Simulation summary

compound, symmetry, case, theory, remark, net spin within the atom's Voronoi cell [electrons]
HfZrO4, Pc, "N on O's site next to Sc on Hf's site, polar orthorhombic phase, Hf and Zr in alternate (001) planes, charge +3, spin 1/2, on the O site with 2 Hf and 1 Zr at a mean 2.11 Å, about C1 symmetry, nucleus: Sc with 6 O at 1.96 to 2.25 Å and 1 N at 2.29 Å, part of the defect, 2.29 Å from the atom with the most spin", DD-PBE0 on HSE06 geometries, -, 0.013
diamond cubic Si, #227, "aluminum–gold defect pair (Al_{Si}–Au_{Si}), charge 0, spin 1, about C3v symmetry, nucleus: Si with 4 Si at 2.34 to 2.36 Å, 3.91 Å from the atom with the most spin, mean of 6 alike", PBEsol on HSE06 geometries, the ground state is unsure, 0.035
tetragonal O3SrTi, -, "silver incorporated on the titanium sublattice (Ag_{Ti}), charge -2, spin 1/2, about Ci symmetry, nucleus: Ti with 6 O at 1.84 to 2.01 Å, 3.89 Å from the atom with the most spin, mean of 2 alike", DD-PBE0 on HSE06 geometries, some of the distortion may be the host's own, 0.021
wurtzite AlN, -, "titanium–hydrogen defect pair (Ti_{Al}–H_{i}), charge -1, spin 1/2, about Cs symmetry, nucleus: Al with 4 N at 1.83 to 1.91 Å, 3.17 Å from the atom with the most spin, mean of 2 alike", r2SCAN on HSE06 geometries, -, 0.007
zircon (O4SiZr), -, "fluorine–hydrogen defect pair (F_{O}–H_{i}), charge +1, spin 1/2, about C1 symmetry, nucleus: O with 1 Si at 1.61 Å and 2 Zr at 2.21 to 2.23 Å, 2.21 Å from the atom with the most spin", r2SCAN on HSE06 geometries, this charge is never the stable one, 0.031
cubic O3Y2, #206, "chlorine incorporated on the oxygen sublattice (Cl_{O}), charge -1, spin 1, about C1 symmetry, nucleus: Y with 5 O at 2.18 to 2.45 Å and 1 Cl at 2.66 Å, with the most spin", DD-PBE0 on HSE06 geometries, -, 0.271
ferroelectric orthorhombic HfO2, -, "carbon–carbon defect pair (C_{O}–C_{O}), charge -1, spin 1/2, on the O site with 4 Hf at a mean 2.18 Å and the O site with 4 Hf at a mean 2.18 Å, about C1 symmetry, nucleus: Hf with 5 O at 2.07 to 2.22 Å and 2 C at 2.14 to 2.18 Å, 2.18 Å from the atom with the most spin", r2SCAN on HSE06 geometries, the electron may be partly the host's own, -0.009
hafnon (HfO4Si), -, "titanium–vacancy defect pair (Ti_{Hf}–V_{Hf}), charge -1, spin 1/2, about C1 symmetry, nucleus: Si with 4 O at 1.58 to 1.66 Å, 3.21 Å from the atom with the most spin", DD-PBE0 on HSE06 geometries, this charge is never the stable one, -0.001